DFT results

Task: estimate the r²SCAN result for tungsten molybdenum nitride (WMo<sub>2</sub>N<sub>3</sub>) (P-6m2, hexagonal) (+2% biaxial strain in the (11-20) plane, other dimensions held).
Answer: electronic DOS in a window of about ±0.4 eV centered on the Fermi energy 0.484 states/eV per atom and average in-plane normal stress (+ tensile, − compressive) 17.03 GPa

Q: What does DFT-LDA give for gallium antimonide (GaSb) (-2% biaxial strain in the (001) plane)?
A: The softest optical mode frequency at q = 0 (negative if unstable) is 236.3 cm⁻¹.

Q: What does r²SCAN give for AgAsO<sub>3</sub> (R3m, rhombohedral) (remark: doubtful)?
A: The lattice constant c is 7.677 Å.

Q: What does GGA-PBEsol give for lead tin titanium oxide (PbSnTi<sub>2</sub>O<sub>6</sub>) (P4/mmm, tetragonal)?
A: The ΔH<sub>f</sub> is -2.36 eV atom⁻¹.

Task: estimate the PET-OMat-S (machine-learned potential) result for Mg<sub>2</sub>Zn<sub>3</sub>S<sub>4</sub>Se (R3m, rhombohedral) (+4.5% uniaxial strain along [11-20]).
Answer: volume per atom 22.4 Å3/atom

Task: estimate the PBE+D3(BJ) result for TaW<sub>3</sub>S<sub>6</sub>Te<sub>2</sub> (P-6m2, hexagonal) (-1.5% biaxial strain in the (0001) plane).
Answer: volume per atom 18.7 Å3/atom

Q: What does SCAN give for calcium zinc oxide (Ca<sub>3</sub>ZnO<sub>4</sub>) (Pm-3m, cubic)?
A: The effective mass of electrons is 0.23 m_0.

Task: estimate the RPBE result for scandium lanthanum aluminum oxide (Sc<sub>2</sub>LaAlO<sub>6</sub>) (R3, rhombohedral).
Answer: volume per atom 12.6 Å3/atom

Q: What does SevenNet-0+D3(BJ) (machine-learned potential) give for gallium indium nitride (Ga<sub>2</sub>InN<sub>3</sub>) (Immm, orthorhombic)?
A: The modulus of rigidity (Hill average) is 89.77 GPa, the modulus of elasticity (Hill average) is 235.0 GPa, the VRH Poisson's ratio is 0.309, the v<sub>L</sub> (polycrystal) is 6.534 km/s, the transverse sound velocity v<sub>t</sub> of the polycrystalline aggregate is 3.437 km/s and the Θ<sub>D</sub> (elastic) is 517.8 K.

Q: What does MS2 give for Cs2TlMnCl6 (Fm-3m)?
A: The electronic DOS in a window of about ±0.2 eV centered on the Fermi energy is 0.216 states/eV per atom, the degree of spin polarisation around E<sub>F</sub> is 100 % and the highest spin magnetic moment among all atomic sites is 3.815 μB.

Task: estimate the HSE06@PBE result for rubidium lead oxide (Rb<sub>2</sub>PbO<sub>2</sub>) (P2<sub>1</sub>2<sub>1</sub>2<sub>1</sub>, orthorhombic).
Answer: theoretical direct gap E<sub>g</sub>,dir 3.605 eV

Q: What does GGA-PBE give for FePt<sub>2</sub>Cu intermetallic (Pmmm, orthorhombic) (+1% uniaxial strain along [010])?
A: The magnetization M is 0.00 μB per atom.

Task: estimate the CHGNet 0.3.0 (machine-learned potential) result for hafnium zirconium oxide (HfZr<sub>3</sub>O<sub>8</sub>) (C2/m, monoclinic) (-4.5% uniaxial strain along [010]).
Answer: volume per atom 13.0 Å3/atom

Task: estimate the PET-OMat-S (machine-learned potential) result for CrB-type CaSi (at 8 GPa).
Answer: softest optical mode frequency at q = 0 (negative if unstable) 175.4 cm⁻¹

Q: What does PBE+U give for Li<sub>4</sub>Mn<sub>5</sub>Sb<sub>3</sub>O<sub>16</sub> (Cm, monoclinic)?
A: The magnetization M is 0.79 μB per atom.

Q: What does r²SCAN give for In<sub>4</sub>N<sub>3</sub>As (Pmm2, orthorhombic)?
A: The theoretical E<sub>g</sub> is 0.00 eV.